formula; system; method; remark; result
the reaction HCOOH* → HCO* + OH* on Ir(111) precovered with 1.9 (MeCp) per nm²; 1.61 nm² cell; harmonic transition-state theory on RPBE//rev-vdW-DF2; the reactant is unbound in this method, so this means little; "log10 of the forward rate constant in s⁻¹ (200 °C) 5.7; log10 of the forward rate constant in s⁻¹ (300 °C) 6.8; log10 of the forward rate constant in s⁻¹ (400 °C) 7.5"
reaction CH3OH* → CH3* + OH* on Rh(111) precovered with 1.3 hfac per nm²; 1.57 nm² cell, hfac: hexafluoroacetylacetonate; harmonic transition-state theory on rev-vdW-DF2; "this method missed its lab check on clean surfaces' barriers; the barrier may be too high, as the path starts above the reactants' lowest state"; "log10 of the forward rate constant in s⁻¹ (200 °C) -8.6; log10 of the forward rate constant in s⁻¹ (300 °C) -4.7; log10 of the forward rate constant in s⁻¹ (400 °C) -1.9; log10 of the backward rate constant in s⁻¹ (300 °C, per site at unit coverages) -5.7; log10 of the reaction probability per collision from the gas (300 °C, if the layer doesn't block it) -12.0"
reaction O₂* → 2 O* on Ru(101̄5) precovered with 2.4 Me-amd per nm²; 1.69 nm² cell, Me-amd: N,N'-dimethylacetamidinate; harmonic transition-state theory on r²SCAN+rVV10//rev-vdW-DF2; "the same calculation in rev-vdW-DF2 missed its lab check on clean surfaces' barriers; an adsorbed state may be short-lived; it may split as it lands"; "log10 of the forward rate constant in s⁻¹ (200 °C) 12.8; log10 of the forward rate constant in s⁻¹ (300 °C) 12.8; log10 of the forward rate constant in s⁻¹ (400 °C) 12.9"
the reaction HCHO* → HCO* + H* on Mo(110) precovered with 12.5 CO per nm²; 1.12 nm² cell; harmonic transition-state theory on rev-vdW-DF2; "this method missed its lab check on clean surfaces' barriers; the barrier may be too high, as the path starts above the reactants' lowest state"; "log10 of the forward rate constant in s⁻¹ (200 °C) 8.7; log10 of the forward rate constant in s⁻¹ (300 °C) 9.5; log10 of the forward rate constant in s⁻¹ (400 °C) 10.1; log10 of the backward rate constant in s⁻¹ (300 °C, per site at unit coverages) 5.5"